According to r2SCAN+rVV10, SeI<sub>2</sub>Br<sub>6</sub> in C2/c has an average volume of selenium atoms by Bader partitioning of 21.4 Å³, an average volume of iodine atoms by Bader partitioning of 39.1 Å³ and an average volume of bromine atoms by Bader partitioning of 36.0 Å³.